Computed values

According to DFT (LDA), TaAuLiCl6 (R3) (under 0.5 GPa pressure) has an electronic DOS in a window of about ±0.2 eV centered on the Fermi energy of 0.615 states/eV per atom.
According to DFT-PBE, an atomically thin sheet of PtTaS4 (+4.5% equibiaxial in-plane strain) (remark: without LO-TO splitting) has a highest optical phonon frequency at Γ of 314 cm-1.